First-principles data

At the DFT-PBE level, β-Y2Si2O7 in C2/m, monoclinic shows a transverse speed of sound in a polycrystal of 3.906 km/s and an elastic Debye temperature of 548.7 K.
According to SCAN, TaTiGe2 in Pmm2, orthorhombic (biaxially strained by -2% in the (100) plane) has a density of states within about 0.2 eV of the Fermi level of 0.451 states/eV per atom and a mean Fermi velocity of 5.759 10⁵ m/s.
At the GFN1-xTB (tight binding) level, Si2CGe in I-42d (+1% biaxial strain in the (001) plane) (remark: doubtful) shows a hole mass (harmonic mean over directions) of 0.645 m_e.
At the DFT-PBE level, rutile HfO2 (biaxially strained by +2.4% in the (001) plane) shows an energy relative to the unstrained cell of 15.34 meV/atom and a mean in-plane stress, positive in tension of 8.059 GPa.
At the rigid-ion Morse (force field) level, MgO in F-43m shows an energy relative to the wurtzite structure of 23.48 meV/atom.
At the DFT-PBE level, SnMn4N4 in P-43m, cubic (remark: doubtful) shows a density of states within about 0.2 eV of the Fermi level of 0.494 states/eV per atom, a spin polarisation near the Fermi level of 66.53 % and a largest spin moment on one atom of 2.843 μB.
At the PET-OMat-S (machine-learned potential) level, FeBe12 in I4/mmm, tetragonal shows an energy of formation of -0.07 eV/atom.
According to PET-OMat-S (machine-learned potential), MnK6Cl8 in Fm-3m, cubic has a shear modulus (Hill average) of 8.82 GPa, a Young's modulus (Hill average) of 22.37 GPa, an elastic constant C11 of 32.66 GPa, an elastic constant C12 of 7.78 GPa, an elastic constant C44 of 6.99 GPa and a Poisson's ratio (Hill average) of 0.268.
At the DFT-PBE level, MoOs2Al in Fm-3m shows a lowest optical phonon at the zone centre (negative if imaginary) of 173.3 cm⁻¹.
According to DFT-r2SCAN, Al2BiLaO6 in R3, rhombohedral has a mean electron mass of 0.39 m_e.
According to MACE-MPA-0 (machine-learned potential), Na7Pt4Sb in R3, rhombohedral (remark: without LO-TO splitting) has a top optical phonon of 210 cm-1.
According to r2SCAN+rVV10, In2GaAl2Sb5 in R3m (remark: doubtful: it includes the strain energy of another functional's geometry) has an energy of formation of -0.18 eV/atom.